With DFT (PBEsol), we obtain for Al3 Bi1 Cd1 (No. 11) a lowest zone-center optical phonon frequency (negative if imaginary) of 29.24 cm^-1.
With PET-OMat-S (machine-learned potential), we obtain for ordered YSc0.5In0.5N2 (No. 69) a G_VRH of 103.0 GPa, a modulus of elasticity (Hill average) of 255.2 GPa, a frequency of the highest optical mode at Γ in the computed cell of 548.9 cm^-1, a total energy with respect to the Pmmm-ordered phase of -15.82 meV per atom, a Poisson's ratio ν_H in the Hill approximation of 0.239 and a polycrystalline longitudinal sound velocity of 7.054 km/s.
With SevenNet-0 (machine-learned potential), we obtain for Co12 Ga3 Ir1 (No. 123) a formation enthalpy of -0.07 eV/atom.
Calculations on Hf1 Ta1 Te6 Zr1 (No. 146) with DFT (PBEsol) yield a density of states within about 0.2 eV of the Fermi energy of 0.538 states/eV per atom.
With r2SCAN+D3(BJ), we obtain for C2H6Hg2O6S2 (No. 15) an electron band mass of 0.65 mₑ.
With r2SCAN meta-GGA, we obtain for Nb1 O4 V1 (No. 26) a G_VRH of 39.15 GPa, a modulus of elasticity (Hill average) of 103.5 GPa, a maximum atom-resolved spin moment of 1.569 Bohr magnetons, a Poisson's ratio ν_H in the Hill approximation of 0.323, a polycrystalline longitudinal sound velocity of 5.630 km/s and an isotropic aggregate V_S of 2.882 km/s.
Calculations on O3 Pb1 Zr1 (No. 38) with optB88-vdW yield an electron band mass of 0.35 mₑ.
Calculations on LaTiP2 (R-3m) with DFT (PBEsol) yield a V/N of 19.9 Å³ per atom.